{"formula": "Fe5In", "sg": "P-3m1", "xc": "LDA", "density of states N(E) averaged over approximately E_F ± 0.2 eV [states/eV per atom]": 0.731, "spin polarization P close to the Fermi level [%]": -26.69, "maximum atom-resolved spin moment [μ_B]": 2.470}
{"formula": "HfNbNi", "sg": "Ima2", "xc": "LDA", "density of states N(E) averaged over approximately E_F ± 0.2 eV [states/eV per atom]": 1.026}